Computed values

SiH3N(CH3)2/NiSi(111) (Ni/Si termination, Cp precoverage 1.9 nm⁻²), surface cell area 1.54 nm² | RPBE//rev-vdW-DF2 (remark: the same calculation in rev-vdW-DF2 missed its lab check on clean surfaces; an adsorbed state may be short-lived) | adsorption energy E_ads (negative = bound) 0.47 eV
C6H6-precovered Mo(110) (1.7 C6H6 per nm²) with adsorbed N2O, surface cell area 1.75 nm² | optB88-vdW//rev-vdW-DF2 (remark: the same calculation in rev-vdW-DF2 missed its lab check on clean surfaces; an adsorbed state may be short-lived; it may split as it lands) | adsorption energy E_ads (negative = bound) -3.04 eV
Ir(C2H4)2(2,4-pentanedionate) adsorbed on Ir(111) with a precoverage of 5.0 C2H5 per nm², 1.61 nm² cell, acac: acetylacetonate | optB88-vdW//rev-vdW-DF2 (remark: the same calculation in rev-vdW-DF2 missed its lab check on clean surfaces) | adsorption energy E_ads (negative = bound) -1.04 eV
RhCp(CO)2 adsorbed on Rh(211) precovered with 7.9 NH per nm², surface cell area 1.78 nm² | RPBE//rev-vdW-DF2 (remark: the same calculation in rev-vdW-DF2 missed its lab check on clean surfaces; an adsorbate's ring lies on the surface, and has nearly left its metal) | adsorption energy E_ads (negative = bound) -0.06 eV
Al(N,N'-diisopropylacetamidinate)(C2H5)2 adsorbed on Al-terminated Ni2Al3(10-11), iPr-amd: N,N'-diisopropylacetamidinate | rev-vdW-DF2 (remark: this method missed its lab check; some starts fell apart, so it may be short-lived) | adsorption energy E_ads (negative = bound) -1.77 eV | ΔE_form (ref. Al(s), CH4(g), NH3(g), H2(g)) 6.45 eV
acetic acid adsorbed on Si(100)-(2×1), with one Br on each dimer atom, coverage 0.85 per nm², intact | r²SCAN+rVV10 (remark: not checked against measurements) | adsorption energy (negative if bound) -0.32 eV
MoO2Cl2 adsorbed on hydroxylated tetragonal SrTiO3(001), SrO-ended, with 3.3 OH that bridge two Sr and 3.3 lattice OH per nm², coverage 0.83 per nm², intact | RPBE-D3//r²SCAN+rVV10 (remark: not checked against measurements; the real surface's reconstruction is left out; the surface is metastable, as it has a lower form; at best metastable, as a reacted form is lower in r2SCAN+rVV10) | adsorption energy (negative if bound) -2.71 eV
NH3 on Ru(0001) precovered with C5HF6O2 (hfac) at 1.3 per nm², 1.59 nm² cell, hfac: hexafluoroacetylacetonate | RPBE//rev-vdW-DF2 (remark: the same calculation in rev-vdW-DF2 missed its lab check on clean surfaces) | adsorption energy E_ads (negative = bound) -0.93 eV
Al/Cu-terminated θ-CuAl2(101) with adsorbed cyclo[CH2CH2CH2CH2CH2CH2CHCH] | r²SCAN+rVV10//rev-vdW-DF2 (remark: the same calculation in rev-vdW-DF2 missed its lab check) | adsorption energy E_ads (negative = bound) -0.82 eV | formation energy (reference species: CH4(g), H2(g)) 6.91 eV
Si3H8 adsorbate on the Si termination of NbSi2(10-12) with an existing CH3 adlayer (7.8 CH3 nm⁻²), surface cell area 1.53 nm² | RPBE//rev-vdW-DF2 (remark: the same calculation in rev-vdW-DF2 missed its lab check on clean surfaces; the surface itself rearranges; it may split as it lands; may include a further rebuilding of the surface) | adsorption energy E_ads (negative = bound) 0.16 eV
SiF4 adsorbed on bare GaN(10-10), coverage 1.01 per nm², intact | rev-vdW-DF2//r²SCAN+rVV10 (remark: not checked against measurements; partly dissociated, with a bond stretched by over 18%) | adsorption energy (negative if bound) -2.02 eV
CO adsorbed on Al/Ni-terminated NiAl(110) precovered with 12.8 Al per nm², 0.94 nm² cell | rev-vdW-DF2 (remark: this method missed its lab check on clean surfaces; the surface itself rearranges) | adsorption energy E_ads (negative = bound) -0.77 eV | adsorption energy difference from the bare surface (positive if weaker) 0.52 eV
ScCp2Cl adsorbed on Al/Sc-terminated Al3Sc(111) precovered with 10.3 H per nm², surface cell area 2.03 nm² | r²SCAN+rVV10//rev-vdW-DF2 (remark: the same calculation in rev-vdW-DF2 missed its lab check on clean surfaces) | adsorption energy E_ads (negative = bound) -1.15 eV | adsorption energy difference from the bare surface (positive if weaker) 0.26 eV
Ru(chd)(CO)3 adsorbed on Al-terminated RuAl(100) precovered with 16.1 H per nm², 1.61 nm² cell, chd: 1,3-cyclohexadiene | optB88-vdW//rev-vdW-DF2 (remark: the same calculation in rev-vdW-DF2 missed its lab check on clean surfaces) | adsorption energy E_ads (negative = bound) -2.25 eV | adsorption energy difference from the bare surface (positive if weaker) -0.84 eV
atomic N adsorbed on chlorinated α-Al2O3(0001), with 5.1 terminal Cl and 5.1 bridging OH per nm², coverage of 0.73 nm⁻² | rev-vdW-DF2//r²SCAN+rVV10 (remark: not checked against measurements; at best metastable, as a reacted form is lower in r2SCAN+rVV10) | adsorption energy (negative if bound) -0.11 eV | E(adsorbate/surface) − E(surface) − ½E(N2) 5.05 eV
aniline adsorbed on α-cristobalite SiO2(101) with 4.9 Cl per nm², coverage 0.61 × 10¹⁴ cm⁻², molecular state | HSE06-D3//r²SCAN+rVV10 (remark: not checked against measurements) | adsorption energy (negative if bound) -0.48 eV